First-principles data

Compound  Symmetry  System  Theory  Remark  Result
Al  Fm-3m  cleavage through a sheet of Y on Al sites in the (111) plane, 3.63 Y per nm² or 1 per 4 primitive cells of the plane, neutral cell, cut between atomic planes 2.30 Å apart  r2SCAN+rVV10 on r2SCAN geometries  the same calculation in r2SCAN missed its lab check  E_seg per Y atom (bulk → relaxed cleavage surface, negative values weaken cohesion) -0.46 eV; change in relaxed work of separation ΔW_sep/W_sep,0 relative to the pure crystal -12.1 %
AlN  P63mc  cleavage through a sheet of Y on Al sites in the (10-10) plane, wurtzite structure, 1.62 Y per nm² or 1 per 4 primitive cells of the plane, neutral cell, cut between atomic planes 1.79 Å apart, with Al and N outermost on both sides  PBEsol on rescaled r2SCAN geometries  not checked against measurements; may depend on the slab's thickness  E_seg per Y atom (bulk → relaxed cleavage surface, negative values weaken cohesion) -2.11 eV; change in relaxed work of separation ΔW_sep/W_sep,0 relative to the pure crystal -11.6 %; relaxed work of separation W_sep (both surfaces combined) 4.14 J/m²